Computed values

Formula, Symmetry, System, Method, Remark, Result
amorphous HfO2 with 6.7 OH per nm², -, "reaction [C5H7O2]* + HfCp(NMe2)3 → NMe2* + [C5H7O2]Hf(C5H5)(NMe2)2* (HfCp(NMe2)3 = (cyclopentadienyl)tris(dimethylamido)hafnium) at a full inhibitor layer of acetylacetone (enol) (bound by Hacac + OH* → C5H7O2* + H2O; 3.3 per nm²), 1.19 nm² cell, gas at 10 Pa", transition-state theory on ωB97M-V//r2SCAN+rVV10, "not checked against measurements; a higher saddle may lie on the way; from a constrained structure, not a true saddle; one patch of a glass that a learned potential made; with estimated vibrations", "Arrhenius activation energy of the reaction from the adsorbed state at 250 °C 2.08 eV; log10 of the surface reaction rate constant relative to the adsorbed state, k in s⁻¹, T = 250 °C -11.9; log10 of the reverse rate constant in s⁻¹ at 250 °C 3.4; log10 of the forward turnover frequency in s⁻¹ at 250 °C, neglecting the reverse reaction -19.6"
amorphous Al₂O₃ with 7.2 OH/nm², -, "reaction O-[C3H9Si]* + MoO2Cl2 → O-MoOCl2(O[C3H9Si])* at a full inhibitor layer of chlorotrimethylsilane (bound by SiMe3Cl + H* → SiC3H9* + HCl; 2.7 per nm²), A = 1.11 nm², P = 10 Pa", transition-state theory on HSE06-D3(BJ)//r2SCAN+rVV10, "not checked against measurements; one patch of a glass that a learned potential made; the product can fall back, so it assumes a further step that takes 1 s; the slab has a lower form; with estimated vibrations", "base-10 logarithm of the per-site net rate in s⁻¹ at 250 °C, assuming no competing reactions -9.3; base-10 logarithm of the per-site net rate in s⁻¹ at 400 °C, assuming no competing reactions -9.9; base-10 logarithm of the per-site net rate in s⁻¹ at 550 °C, assuming no competing reactions -10.7"
amorphous InGaZnO₄ with 6.9 OH groups/nm², -, "surface O atom (bonded to In, and to Ta of the adsorbate; accepting an H bond from O; 0.1 Å above the adsorbate-free surface's top heavy atom) beside intact adsorbed TaCl5, surface coverage 0.86 nm⁻²", HSE06 ΔSCF on r2SCAN+rVV10 geometries, "its lab check passed, but had no case like this; one small patch, and a learned potential made the glass; the surface is metastable, as it has a lower form; at best metastable, as a reacted form is lower; a bond of the surface opens", "O 1s core-level binding energy (CLBE, from the surface's pre-adsorption vacuum level, aligned to one measured peak) 535.20 eV; binding energy offset of the oxygen 1s photoemission peak from the substrate's own peak 0.66 eV"
O at an interstitial site in amorphous Ga-Zn oxide (Ga:Zn = 1:5 at. ratio), -, "site that at defect charge 0 hosts a peroxo group, with two O–Zn bonds of 1.94 and 2.00 Å from one O and two of 1.96 and 1.97 Å from the other", DD-PBE0, "a learned potential made the glass; not checked against measurements, and a related check on crystals missed; a single hole may be bound too weakly; one site in one model", effective U parameter (correlation energy) -0.64 eV
"BuNH2 adsorbed on dried amorphous SiO2, with strained, exposed Si and 1.4 free OH per nm²", -, "coverage 0.69 per nm², intact", ωB97M-V//r2SCAN+rVV10, "the same calculation in r2SCAN+rVV10 missed its lab check; one small patch, and a learned potential made the glass; the surface is metastable, as it has a lower form", binding energy to the surface (negative if bound) -2.13 eV
"clean NiSi(010) (Pnma setting, b the shortest axis)", -, "surface Ni atom (bonded to 4 Si, and to Cl of the adsorbate; 0.1 Å above the adsorbate-free surface's top heavy atom) beside reacted Si2Cl6 (split into Cl4Si2 (on Ni and Si) and 2 × Cl (on Si)), surface coverage 0.89 nm⁻²", r2SCAN ΔSCF on r2SCAN+rVV10 geometries, "its lab check passed, but had no case like this; the thin slab distorts; the surface is metastable, as it has a lower form; other products may be lower", binding energy offset of the nickel 2p3/2 photoemission peak from the substrate's own peak -0.92 eV; initial-state Ni 2p3/2 chemical shift referenced to the substrate signal -0.86 eV; Ni 2p3/2 final-state shift vs. the substrate line -0.06 eV
reaction of aqueous HF₂⁻ with the arsenic-doped oxide model cluster Si(OH)₃-OAs(OH)₂ that breaks the Si–O bond, -, "3 added explicit waters, c(etchant) = 1 mol/L, along the associative path", r2SCAN-D4/SMD//B3LYP-D4, this method missed its lab check, "Gibbs free energy of the reactant complex relative to the separated reactants at 25 °C -1.4 kJ mol⁻¹; activation free energy ΔG‡ from the isolated reactants to TS1 at 25 °C (H transfer with formation of the Si-F bond) 38.6 kJ mol⁻¹; G_rel of the 1st intermediate (adduct, T = 25 °C, referenced to separated reactants) 19.7 kJ mol⁻¹; ΔG of TS2 vs. separated reactants (H transfer, 25 °C) 24.3 kJ mol⁻¹; ΔG of the second intermediate vs. separated reactants (adduct, 25 °C) 24.6 kJ mol⁻¹; free energy of the third transition state (Si-O bond breaking) with respect to the isolated reactants at 25 °C 25.1 kJ mol⁻¹"
"AlCl₃/fluorinated rutile-SnO₂(110) (F_t 4.7 nm⁻², F_br 4.7 nm⁻²)", -, "intact molecule, surface coverage 0.78 nm^-2", rev-vdW-DF2//r2SCAN+rVV10, "not checked against measurements; the gap nearly closes, so it's sensitive to the cell and method; depends on the slab's thickness; counts from the monomer, though the vapour can be largely dimers; at best metastable, as a reacted form is lower in r2SCAN+rVV10", binding energy to the surface (negative if bound) -1.12 eV
"strained Si₀.₅Ge₀.₅(001)-(2×1):H, lattice-matched in plane to Si (−2.0%), with the reaction site excluded from the H coverage", -, "reaction Si2H6(g) → SiH3* + SiH3* (dissociative adsorption) at the two atoms of one dimer (bare Si and bare Si), 2.36 nm² surface cell", HSE06-D3(BJ)//r2SCAN+rVV10, r2SCAN+rVV10 missed its lab check on barriers; a lower path may exist; one random arrangement of the alloy, Ea (relative to the adsorbed state) 0.63 eV; ETS relative to separated reactants -0.01 eV; barrier for the reverse reaction 2.83 eV; overall energy barrier (largest rise from any state to a later one) 0.63 eV
reaction Mo(PhMe)2(g) + 14 O2(g) → Mo(s) + 14 CO2(g) + 8 H2(g), -, -, ωB97M-V with measured sublimation enthalpies, this method missed its lab check, heat of reaction at 298 K (ΔH) -58.52 eV
two-atom system of uncharged F and Mg in free space, -, "spin-polarized (unrestricted), lowest state found", scalar-relativistic r2SCAN, -, spin-squared expectation value ⟨S²⟩ at 0.1 Å 3.75; spin-squared expectation value ⟨S²⟩ at 0.15 Å 0.75; spin-squared expectation value ⟨S²⟩ at 0.2 Å 0.76; spin-squared expectation value ⟨S²⟩ at 0.25 Å 0.77; spin-squared expectation value ⟨S²⟩ at 0.3 Å 3.75; spin-squared expectation value ⟨S²⟩ at 0.35 Å 3.75
LiPdAl2, Fm-3m, -, RPBE + Boltzmann transport with electron-phonon scattering, the same calculation in r2SCAN missed its lab check on Hall coefficients for a constant mean free path, "initial slope dρ_H/dB of the ordinary Hall resistivity at 295 K (negative if electron-like) 1.62 ×10⁻¹⁰ m³/C; μ_Hall (T = 295 K, e-ph scattering only) 25 cm²/(V s)"
TiN(001)/a-HfO₂/TiN(001) (+5.2 O/nm²), -, "O vacancy (4.2 Å into the amorphous HfO2 from the electrode's outer plane; nearest its centre are O at 0.2 Å, Hf at 1.9 Å and Hf at 2.1 Å) in a stack", PBEsol on r2SCAN geometries, "atoms' shifts narrowly missed their lab check; one small model of the interface; the stack has a lower, rebuilt form; includes a wider rearrangement of the stack; atoms move off their sites; the defect has rebonded away from its first site", defect-induced initial-state O 1s core-level shift for one atom 0.2 Å from the defect center 0.19 eV; defect-induced initial-state Hf 4f core-level shift for one atom 1.9 Å from the defect center 0.20 eV; defect-induced initial-state Hf 4f core-level shift for one atom 2.1 Å from the defect center 0.29 eV; defect-induced initial-state Hf 4f core-level shift for one atom 2.2 Å from the defect center 0.12 eV; defect-induced initial-state O 1s core-level shift for one atom 2.3 Å from the defect center 0.23 eV; defect-induced initial-state O 1s core-level shift for one atom 2.4 Å from the defect center 0.07 eV
H-terminated Si(100)-(2×1) (one H per dimer atom), -, "band of the rock of CH3 bonded to Si (mixed with the antisymmetric Si-C stretch of CH3 bonded to Si; the 3rd highest in wavenumber of 3 such; 3 modes per cell) at the reacting site after the step Si-H* + SiMe3(NMe2) → Si-SiMe3* + HNMe2, cell area 1.2 nm²", GGA-PBEsol, the product may have lower forms, intensity-weighted mean harmonic frequency 669 cm⁻¹
the reaction Al(Me-amd)(CH3)2* → Al(Me-amd)(CH3)* + CH3* on Ru(0001), -, "Me-amd: N,N'-dimethylacetamidinate", optB88-vdW//rev-vdW-DF2, the same calculation in rev-vdW-DF2 missed its lab check, transition-state energy referenced to the vapor-phase reactant -2.43 eV
orthorhombic (Pca2_1) Hf₀.₅Zr₀.₅O₂(001) ferroelectric capacitor with N-terminated NbN(111) electrodes at zero bias, -, "ordered alloy, 8 cation layers thick, NbN (NaCl structure) strained to the film's in-plane lattice, single-domain state, abrupt interfaces, polarization zero at cubic fluorite", TASK on r2SCAN+rVV10 geometries, the same calculation in HSE06 missed its lab check; an electrode reconstructed, Φn (P pointing away from the interface) 2.42 eV; electron injection barrier at the electrode to which the polarization points 3.99 eV; p-type SBH (polarization away from the interface) 3.00 eV; φBp at the interface where P points from the film into the electrode 1.44 eV
MgCl2(10-14), -, "ligand transfer Cl* + Hhfac → hfac* + HCl, which hands hfac to a top Mg atom (originally bonded to 5 Cl), 1.56 nm² cell", ωB97M-V//r2SCAN+rVV10, r2SCAN+rVV10 missed its lab check on barriers; a higher saddle may lie on the way; a lower path may exist; the barrier may be largely the molecule's release from another site; the saddle may be that of another motion, "activation energy Ea, referenced to the adsorbed state 0.80 eV; transition state energy with respect to the separated reactants -0.09 eV; ETS − E_products(ads) 0.10 eV; max_(i<j) (Ej − Ei) along the reaction path, including desorption 0.87 eV"
reduction half-reaction [VOF₂(H₂O)₃]⁺ + e⁻ → [VOF₂(H₂O)₃] in water, -, -, LC-ωPBE-D3(BJ)/SMD//B3LYP-D4 with no outer waters and a literature proton hydration energy, the same calculation in ωB97M-V/SMD missed its lab check; the method's mean absolute error on like measurements is 0.44 V, E° vs SHE 1.67 V
InP (F-43m) at a substitutional C doping level of 6.1×10²⁰ cm⁻³ (In-site dopant fraction x = 3.12%), -, "periodic array of neutral dopants, at the undoped r2SCAN+rVV10 lattice, site symmetry 3m, no spin-orbit coupling", LAK on r2SCAN geometries, "not checked against measurements; another form is close in energy, and other methods may prefer it; one dopant per cell can't show mixed charge states", ratio of free-carrier concentration in the host bands to dopant concentration 0.00
amorphous ternary oxide containing indium and gallium in a mole ratio of 1 to 5, -, "O atom (bonded to 3 Ga at 1.81 to 1.98 Å) (the lower in coupling of 2 such), quenched, defect-free, sample ID 2", r2SCAN with semicore states, "such values missed their lab check; a learned potential made the glass; the sign means little, as η is near 1", ¹⁷O quadrupolar coupling constant C_Q -3.84 MHz
product complex of the gas-phase reaction CoCp2 + Si(OH)4 → Co(OSi(OH)3)Cp + CpH, -, "doublet; second reactant: a molecular model of a silanol, in a model with no Si-H; surface modeled: silica", r2SCAN-D4//ωB97X-D3(BJ), not checked against measurements, ΔH_298 with respect to the isolated reactants 13.9 kJ mol⁻¹
antiparallel (AP) bilayer with PtS₂ above HfS₂ in the sliding transition from initial AbC AcB to final AbC BaC stacking, -, "stacking listed bottom to top, anions in uppercase, layers strained to a common in-plane lattice constant", HSE06-D3(BJ) on r2SCAN+rVV10 geometries, not checked against measurements, change in the potential step ΔV = V(vacuum above) − V(vacuum below) -101.5 mV; reversible 2D polarisation P⊥ (half the absolute change in perpendicular dipole moment per unit area) 0.449 pC/m
SiI/Cu(111), -, -, rev-vdW-DF2, -, adsorbate net charge from Bader charge analysis 0.22 e; work function change upon adsorption at one adsorbate per 0.9 nm² -0.09 eV; maximum harmonic vibrational wavenumber of the adsorbate 449 cm⁻¹
"tetragonal (P42/nmc) Hf0.5Zr0.5O2 with Al on 6.25% of the cation sites, Ge on 3.12% of the cation sites and compensating vacancies on 1.56% of the O sites", -, "stress-free, one quasi-random Zr15Hf14Al2GeO63 cell", LDA, "not checked against measurements; the tetragonal cell is distorted, and is tetragonal only on average", smallest of the three pseudocubic lattice parameters 5.002 Å; middle pseudocubic lattice parameter 5.017 Å; longest pseudocubic lattice constant 5.125 Å
W, Im-3m, "coherent twin boundary with (112) as the twin plane, 3% tensile strain normal to the plane, including the work done against the constant normal stress", r²SCAN, not checked against measurements, fault energy per unit area 681 mJ/m²
β-ZrF₄ (-111) facet, -, "ligand transfer F* + Si(CH3)4 → CH3* + SiF(CH3)3, which hands CH3 to a top Zr atom (originally bonded to 6 F), 1.80 nm² surface cell", HSE06-D3(BJ)//r2SCAN+rVV10, not checked against measurements, E_ads of the reactant prior to reaction (more negative = stronger binding) -0.55 eV; reaction energy from the separated reactants to the separated products 0.82 eV; energy of the adsorbed product state with respect to the separated reactants -0.01 eV; desorption energy of the gaseous reaction product 0.83 eV
"H-containing amorphous SiBCN (8 at.% H, simulated as Si₂₈B₂₄N₅₄C₈H₁₀)", -, one N2 molecule, rev-vdW-DF2 on r2SCAN+rVV10 geometries, "not checked against measurements; the glass is a bond-switching model; for the intact gas, which may also react with the glass; in some cells counted from a lower form of the glass, or what the saddle joins is unconfirmed, or the top is approximate, as no saddle converged", "energy barrier for diffusion along the easiest path through the glass (highest point minus lowest-energy site, median of 5 supercells) 1.75 eV"
amorphous In2O3, -, nearest metal to an H on metal at an O vacancy holding one H (charge +1), r2SCAN ΔSCF, "not checked against measurements; a learned potential made the glass; without the cell's charged background, about 0.2 eV higher per unit of positive charge; some sites include a lasting rearrangement of the glass", "avg. ΔBE(In 3d) (12 In sites, vs. mean In BE of the defect-free film) 0.23 eV; lowest In 3d binding energy shift among 12 In sites with respect to the In average in the defect-free film -0.16 eV; In 3d core-level binding energy shift relative to the In average in the defect-free film (maximum over 12 sites where the atom is In) 0.56 eV; chemical shift of the In 3d binding energy with respect to its average in the defect-free film, averaged over the 5 In atoms bound to 4 O and 1 H 0.29 eV; chemical shift of the In 3d binding energy with respect to its average in the defect-free film, averaged over the 7 In atoms bound to 5 O and 1 H 0.18 eV"
cleavage of free TiF₂Cl₂⁺ into TiFCl₂ and F with the charge retained on the F fragment, -, -, ωB97M-V//ωB97X-D3(BJ), not checked against measurements, dissociation energy at 0 K 11.17 eV
wurtzite GaN, P63mc, "B on Ga's site next to interstitial Ga, charge +1, atom: Ga with 1 B at 1.93 Å and 3 N at 1.93 Å, 1.9 Å from the defect", HSE06 ΔSCF on r2SCAN geometries, "such values missed their lab check, which had only other elements", Ga 2p core-level shift relative to the perfect crystal 0.39 eV
Si(CH₃)₃(N(C(CH₃)(NCH₃))(CH₃))(ads) on iridium (111), -, -, optB88-vdW//rev-vdW-DF2, the same calculation in rev-vdW-DF2 missed its lab check on binding energies, Gibbs adsorption energy within the harmonic approximation at 200 °C and 10 Pa -0.18 eV; Gibbs adsorption energy within the harmonic approximation at 300 °C and 10 Pa 0.19 eV; Gibbs adsorption energy within the harmonic approximation at 400 °C and 10 Pa 0.55 eV
BaCd11, I41/amd, r2SCAN structure, HSE06 + Boltzmann transport with a constant relaxation time, the same calculation in r2SCAN missed its lab check on Hall coefficients for a constant mean free path; the mean Hall coefficient's sign depends on the scattering that is assumed, "ordinary Hall coefficient R0 at 295 K in a weak field parallel to a (negative for electron-like carriers) -2.16 ×10⁻¹⁰ m³/C; RH (ordinary, B → 0, B ∥ c, T = 295 K, negative if electron-like) -3.67 ×10⁻¹⁰ m³/C; orientationally averaged weak-field ordinary Hall coefficient at 295 K -2.66 ×10⁻¹⁰ m³/C"